DFT results

Task: estimate the HSE06 result for an interstitial hydrogen atom in disilicon dinitride oxide (space group No. 36) (remark: a lower state may be missing; the host's gap may be too narrow).
Answer: transition level above valence band (+1/-1) 3.81 eV and transition level below conduction band (+1/-1) 2.79 eV

Task: estimate the r2SCAN+rVV10 result for the reaction H(g) → H(surface) on initially bare Si(111), with adatoms and rest atoms (2×2), after adsorbing 3.9 H per nm² (1.53 nm² cell) (remark: this method missed its lab check on metals).
Answer: mean reaction energy (from zero up to this coverage) -3.23 eV

Task: estimate the rev-vdW-DF2 with HSE06 band edges result for an interstitial silicon atom in anatase (titania) (Δμi = 0 for all elements, relative to the elemental phases) (remark: a lower state may be missing; not checked against measurements).
Answer: formation energy with Fermi level in mid gap -6.74 eV and most stable charge with Fermi level in mid gap 4 e

Q: What does r²SCAN give for wurtzite-structure Al0.83Sc0.17N with 8.33% of its cation sites occupied by La (fully relaxed, single Al36Sc8La4N48 SQS, single domain) (remark: not checked against measurements)?
A: The piezoelectric constant e33 is 1.99 C/m², the piezoelectric constant e31 is -0.62 C/m², the piezoelectric constant e15 is -0.41 C/m² and the piezoelectric constant e31,f of a clamped film is -1.50 C/m².

Q: What does r²SCAN give for an O atom (bonded to 2 In and 1 Ga; to 3 In and 1 Ga without the defect; 1.58 Å from the defect) at interstitial H (charge -1; as a hydroxyl; nearest metals Ga at 2.3 Å, Ga at 2.5 Å, Zn at 2.8 Å, In at 2.9 Å and In at 3.0 Å) in InGaZnO4 in the amorphous state (remark: not checked against measurements; a learned potential made the glass; it may ionize in a larger cell; metals trap two of the electrons, and in HSE06 such forms are almost never as stable as charge +1; includes a lasting rearrangement of the glass; without the cell's charged background, about 0.2 eV higher per unit of positive charge; with the core hole its sign may differ)?
A: The initial-state O 1s binding-energy shift (relative to its element's mean in the defect-free film) is -0.43 eV and the initial-state O 1s binding-energy shift (relative to the same atom without the defect) is -0.36 eV.

Task: estimate the rev-vdW-DF2//r2SCAN+rVV10 result for the reaction H2(g) + Cl* → H* + HCl(g) (exchange with a surface group; the two bonds swap partners) at a surface Ge atom next to Si on Cl-terminated Si(001)-(2×1) (2.36 nm² supercell) (remark: not checked against measurements).
Answer: adsorption energy before reaction (negative if bound) -0.04 eV

Task: estimate the ωB97M-V//r2SCAN+rVV10 result for Cl2 adsorbed on OH-terminated amorphous Al2O3 (7.2 OH nm⁻²) (non-dissociative adsorption, θ = 0.90 nm⁻²) (remark: not checked against measurements; one small patch, and a learned potential made the glass; the surface is metastable, as it has a lower form).
Answer: adsorption energy (negative if bound) -0.43 eV

Task: estimate the rev-vdW-DF2//r2SCAN+rVV10 result for the ligand transfer F* + AlCl2(CH3) → Cl* + AlFCl(CH3), which hands Cl to a top Zr atom (originally bonded to 6 F) on β-ZrF4(100) surface (1.54 nm² supercell) (remark: r2SCAN+rVV10 missed its lab check on barriers; a higher saddle may lie on the way).
Answer: activation barrier (from the adsorbed state) 0.02 eV, transition-state energy (relative to the separated reactants) -1.34 eV, reverse barrier (from the adsorbed products) 0.16 eV and overall barrier (largest rise from any state to a later one, desorption included) 1.52 eV

Task: estimate the optB88-vdW//r2SCAN+rVV10 result for the reaction O-H* + HfCl4 → O-HfCl3* + HCl at a full inhibitor layer of butylphosphonic acid (bound by BuPO3H2 + OH* → PC4H10O3* + H2O; 3.4 per nm²), less one molecule per cell, on a-MoO3 with 4.1 OH/nm² (Mo native oxide model) (surface cell area 1.46 nm²) (remark: not checked against measurements; from a constrained structure, not a true saddle; one patch of a glass that a learned potential made; the reference layer relaxed to a lower form).
Answer: transition-state energy (relative to the separated reactants) -0.89 eV, activation barrier (from the adsorbed state) 0.45 eV and shift of the transition-state energy by the inhibitor (inhibited less uninhibited surface, each at its best site) -0.23 eV

Q: What does rev-vdW-DF2 give for the reaction Al(Cp)* → Al* + (Cp)* on Al-terminated θ-CuAl2(001) precovered with 10.9 Al per nm² (supercell area of 1.46 nm²) (remark: this method missed its lab check on clean surfaces' barriers; the surface itself rearranges)?
A: The activation barrier from the adsorbed reactant is 0.59 eV.

Q: What does ωB97M-V//ωB97X-D3(BJ) give for the gas-phase dissociation HfCl2(OMe)2⁻ → HfCl2(OMe)⁻ + OCH3 (remark: not checked against measurements)?
A: The dissociation energy at 0 K is 4.41 eV.

Q: What does PBEsol give for the antipolar Pbca phase of Hf0.5Zr0.5O2 with Y substituted on 6.25% of the cation sites and 1.56% of the O sites vacant for charge compensation (epitaxial constraint: polar phase (001), biaxial strain -3%, orientation of lowest energy for this phase, 1 SQS, Hf15Zr15Y2O63) (remark: not checked against measurements)?
A: The shortest edge of the pseudocubic cell is 4.898 Å, the middle edge of the pseudocubic cell is 5.096 Å and the longest edge of the pseudocubic cell is 5.295 Å.

Task: estimate the ωB97M-V//r2SCAN+rVV10 with a CCSD(T) cluster correction result for the reaction O-H* + AlMe2Cl → O-AlMeCl* + CH4 (first ligand exchange) on α-cristobalite SiO2(101) with 4.9 single silanols per nm² (1.63 nm² cell) (remark: not checked against measurements).
Answer: adsorption energy before reaction (negative if bound) -1.42 eV, reaction energy (from the separated reactants to the separated products) -2.85 eV, reaction energy (from the separated reactants to the adsorbed products, before desorption) -3.02 eV and desorption energy of the gaseous product 0.17 eV

Task: estimate the PBE0-D3(BJ) on r2SCAN+rVV10 geometries result for the reaction Ge-O + H2O → Ge-OH + H-O of one molecule with one Ge-O bond in GeO2 in the amorphous state (reaction at the bond whose TS lies lowest of those examined) (remark: barely checked against measurements; a learned potential made the glass; probably about 0.2 eV too low, to judge by coupled cluster on molecules).
Answer: activation barrier (from the molecule's lowest state beside the bond) 0.59 eV

Q: What does rev-vdW-DF2 give for MoS2 (3 ML, layer sequence AbA BcB CbC) (stacking written from the bottom layer up, anion sites capitalized) (remark: not checked against measurements)?
A: The mean electrostatic potential at layer 2's atoms minus layer 1's (from the bottom) is -53.0 mV and the mean electrostatic potential at layer 3's atoms minus layer 2's (from the bottom) is -10.2 mV.

Q: What does transition-state theory on optB88-vdW//r2SCAN+rVV10 give for MoO2Cl2 adsorbed on a full inhibitor layer of butyl(dimethylamino)dimethylsilane (bound by SiMe2(nBu)(NMe2) → SiC8H20N* + ½ H2; 2.0 per nm²) on bare Mo(110) (1.54 nm² cell, gas at 10 Pa) (remark: not checked against measurements; the adsorbed precursor is ionized, so this holds only at about one per cell; with estimated vibrations)?
A: The log10 of the equilibrium fractional coverage by the intact molecule, ignoring reactions (400 °C) is -4.3.

Task: estimate the RPBE//rev-vdW-DF2 result for Ru(cyclo[CCHCHCHCHCH])(chd) adsorbed on Ru(0001) precovered with 3.8 CO per nm² (1.59 nm² cell, chd: 1,3-cyclohexadiene) (remark: the same calculation in rev-vdW-DF2 missed its lab check on clean surfaces).
Answer: formation energy (against Ru(s), CH4(g) and H2(g)) 14.82 eV and change in adsorption energy from the clean surface (positive if weaker) 0.56 eV

Task: estimate the HSE06 on r2SCAN geometries result for an H atom (neighbours In at 1.73 Å (which has 5 O); nearest O at 2.32 and 2.42 Å) at interstitial H (charge -1; as H on metal; nearest metals In at 1.7 Å, Ga at 2.6 Å, Zn at 2.7 Å, Ga at 2.8 Å and Zn at 3.1 Å) in amorphous phase of In-Ga-Zn-O with 2:1:3 cation stoichiometry (remark: such values missed their lab check, which had only other elements; a learned potential made the glass; usually not the lowest form at this charge; includes a lasting rearrangement of the glass).
Answer: quadrupole coupling C_Q of ²H 0.060 MHz and field-gradient asymmetry η 0.10

Task: estimate the DD-PBE0 result for an intact O2 molecule in the interstitial space of amorphous In–Ga–Zn oxide (In/Ga/Zn = 1/1/4) (at a site beside a void where it rests at charge 0 as a triplet O2 molecule, with O bonded to Zn at 2.41 Å, and O bonded to Zn at 2.22 Å) (remark: a learned potential made the glass; not checked against measurements, and a related check on crystals missed; one site in one model).
Answer: effective correlation energy U 1.05 eV

Q: What does ωB97X-D3(BJ) give for gaseous SnF(NH2)⁺ (doublet, cation of: amidofluorotin)?
A: The Hirshfeld charge on the Sn atom is 0.92 e, the Hirshfeld charge on the F atom is -0.27 e, the Hirshfeld charge on the amido ligand is 0.35 e, the Hirshfeld spin population on the Sn atom is 0.03, the Hirshfeld spin population on the F atom is 0.00 and the Hirshfeld spin population on the amido ligand is 0.97.

Task: estimate the PBE0-D3(BJ) on r2SCAN+rVV10 geometries result for the reaction P-O + H2O → P-OH + H-O of one molecule with one P-O bond in borophosphosilicate glass (BPSG) with 3 B and 2 P atoms per 14 Si atoms (Si28B6P4O75 cell) (one typical site, d(P–O) = 1.57 Å, ∠P–O–Si = 127°, attacked P coordination 4 O, leaving O coordination 1 P + 1 Si) (remark: the glass is a bond-switching model; the highest of 3 saddles; the H passes by way of another atom; a higher saddle may lie on the way).
Answer: calculated gap of the cell at Γ (at the transition state) 7.20 eV

Task: estimate the transition-state theory on r2SCAN+rVV10 result for the reaction Hf(OiPr)4 → Hf(OiPr)3* + OiPr* (Hf(OiPr)4 = tetraisopropoxohafnium) at a full inhibitor layer of butanethiol (bound by BuSH → C4H9* + S* + ½ H2; 2.7 per nm²) on clean W(110) (1.48 nm² slab cell, gas phase at 10 Pa) (remark: not checked against measurements; an unconfirmed saddle; the inhibitors move aside, over an unknown barrier; with estimated vibrations).
Answer: Arrhenius activation energy of the reaction from the adsorbed state (250 °C) 1.07 eV, log10 of the prefactor of the reaction from the adsorbed state in s⁻¹ (250 °C) 10.3, log10 of the rate constant of the reaction from the adsorbed state in s⁻¹ (250 °C) 0.0, log10 of the reverse rate constant in s⁻¹ (250 °C) 1.4 and log10 of the forward rate per site in s⁻¹, ignoring the reverse reaction (250 °C) -7.3

Task: estimate the PBEsol result for P42/nmc tetragonal ZrO2, Cd on 6.25% of cation sites, compensating O vacancies on 3.12% of O sites (no applied stress, one SQS realization with cell contents Zr30Cd2O62) (remark: the same calculation in r2SCAN+rVV10 missed its lab check).
Answer: mean static permittivity (at fixed strain) 47.1, lowest principal static permittivity (at fixed strain) 23.5, middle principal static permittivity (at fixed strain) 54.4 and highest principal static permittivity (at fixed strain) 63.4

Task: estimate the PBEsol + non-self-consistent spin-orbit coupling on rescaled r2SCAN geometries result for an unsupported 1.78-nm-thick nanosheet with (111) faces, made of iridium (space group No. 225) (slab of 8 atomic layers, ordered F adlayer (7.8 atoms/nm²) on the top surface).
Answer: density of states at the Fermi level (per atom of the conductor) 0.947 states/(eV atom)

Q: What does PBE0-D3(BJ)//ωB97X-D3(BJ) give for gaseous Ni(MeCp)⁻ (triplet, anion of: (methylcyclopentadienyl)nickel) (remark: the singlet is spin-contaminated, so the true gap is probably about twice this; a ground state's spin is unsure)?
A: The electronic energy of the singlet relative to the triplet is 0.12 eV.

Q: What does HSE06 on r2SCAN geometries give for As_Se at the (111) CTB in zinc(II) selenide (space group No. 216) (rotation-type twin, total supercell charge -1) (remark: not checked against measurements)?
A: The segregation energy (on the site nearest the fault plane, negative if bound, from the side of the polar fault on which the guest's energy is lower) is 0.017 eV and the segregation energy (on the lowest site near the fault, negative if bound, from the side of the polar fault on which the guest's energy is lower) is 0.004 eV.

Q: What does r2SCAN+rVV10 give for an isolated Ni adatom on a 1T-HfS2 monolayer (non-reacted adsorption configuration) (remark: this method missed its lab check)?
A: The binding energy against the free atom (positive if bound) is 4.22 eV.

Task: estimate the LDA result for P42/nmc tetragonal ZrO2, Sc on 6.25% of cation sites, compensating O vacancies on 1.56% of O sites (epitaxial constraint: polar phase (111), biaxial strain +3%, orientation of lowest energy for this phase, 1 SQS, Zr30Sc2O63) (remark: not checked against measurements; the tetragonal cell is distorted, and is tetragonal only on average).
Answer: shortest edge of the pseudocubic cell 5.079 Å, middle edge of the pseudocubic cell 5.096 Å and longest edge of the pseudocubic cell 5.180 Å

Task: estimate the ωB97X-D3(BJ) result for gaseous LaFCl2⁻ (doublet, anion of: dichlorofluorolanthanum).
Answer: La-F distance 2.177 Å, La-Cl distance (center to ligand) 2.683 Å, Cl-La-Cl angle 115 degrees, smallest Cl-La-F angle 111 degrees and largest Cl-La-F angle 112 degrees

Q: What does HSE06 on r2SCAN+rVV10 geometries give for zinc blende GaN with Sc on 50% of the cation sites (stress-free, one quasi-random Ga24Sc24N48 cell) (remark: not checked against measurements)?
A: The highest filled level relative to the wurtzite phase's (aligned at the anions) is 0.08 eV and the lowest empty level relative to the wurtzite phase's (aligned at the anions) is 0.52 eV.

Q: What does r2SCAN+rVV10 give for one NO molecule on free-standing monolayer h-BN with a four-atom hole (one N and its three neighbours) whose 6 rim atoms are replaced by O (at the transition state for passing through)?
A: The harmonic wavenumber of the guest with the sheet held still (highest mode) is 2005 cm-1, the harmonic wavenumber of the guest with the sheet held still (2nd highest mode) is 280 cm-1, the harmonic wavenumber of the guest with the sheet held still (3rd highest mode) is 246 cm-1, the harmonic wavenumber of the guest with the sheet held still (4th highest mode) is 236 cm-1, the harmonic wavenumber of the guest with the sheet held still (5th highest mode) is 173 cm-1 and the imaginary wavenumber along the path with the sheet held still is 127 cm-1.

Q: What does LC-ωPBE-D3(BJ)/SMD//B3LYP-D4 with no outer waters and a literature proton hydration energy give for the aqueous-phase conversion of [AsO2(OH)2]⁻ to [AsO3(OH)]²⁻ with release of H⁺ (remark: the same calculation in ωB97M-V/SMD missed its lab check; the method's mean absolute error on like measurements is 4.1 log units)?
A: The pKa at 25 °C is 14.6.